Simulation summary

Crystal & Space group & Method & Remark & Mixing energy relative to Ti$_3$Sn and Ti$_3$Pb in the Cmcm structure [meV per atom] \\
\hline
Ti6SnPb & Amm2 & SOGGA11 & doubtful: it includes the strain energy of another functional's geometry & 0.482 \\